First-principles data

[LDA] Si6As5P, sheet (remark: doubtful: it includes the strain energy of another functional's geometry): energy of mixing from SiP and SiAs as such sheets = 3.220 meV/atom
[HSE06] Si3As2P, free-standing 2D crystal (remark: doubtful: it includes the strain energy of another functional's geometry): energy of mixing from SiP and SiAs as such sheets = 5.025 meV/atom